tetragonal La$_4$Y$_4$BiSb$_3$ (space group I4mm, #107) was studied in DFT (r2SCAN), where its volume equals 31.8 Å³ per atom. Within DFT (r2SCAN), monoclinic Pd$_5$AuIn$_6$ (space group P2/m, #10) is found to have a density of states within about 0.4 eV of the Fermi level of 0.282 states/eV per atom.